Computed values

compound; space group; case; theory; remark; ²⁹Si isotropic hf coupling (Axx + Ayy + Azz)/3 [MHz]; ²⁹Si anisotropic hyperfine parameter b (with A∥ = a + 2b) [MHz]
Si (silicon); -; V_{Si}-V_{Si} associate, charge -1, spin 1/2, about Cs symmetry, nucleus: Si with 3 Si at 2.34 to 2.35 Å, with the most spin; DD-PBE0 on HSE06 geometries; "the ground state is unsure; may not be the lowest state of this charge; may be spin-contaminated; not the lowest state that a search found; the isotropic part lacks core polarization"; -250; -32.5
4H-SiC; P63mc; Mg on Si's site next to a vacancy of C, 4H polytype, charge +1, spin 1/2, on the hexagonal site of Si and the quasi-cubic site of C, about C1 symmetry, nucleus: Si with 4 C at 1.86 to 1.89 Å, 1.86 Å from the atom with the most spin; r2SCAN on HSE06 geometries; the isotropic part lacks core polarization; 24.2; -0.37
β-silicon nitride; -; Mn_{Si}, charge -2, spin 5/2, about Cs symmetry, nucleus: Si with 4 N at 1.64 to 1.75 Å, 2.94 Å from the atom with the most spin, mean of 3 alike; DD-PBE0 on HSE06 geometries; the isotropic part lacks core polarization; -3.48; -0.52